DFT results

rhombohedral LiBaSr3Bi3O12 in R-3m / GGA-PBEsol (remark: doubtful: the cell and its end members may not have kept one structure) / mixing energy relative to LiBa4Bi3O12 and LiSr4Bi3O12 in the Im-3m structure 0.323 meV atom⁻¹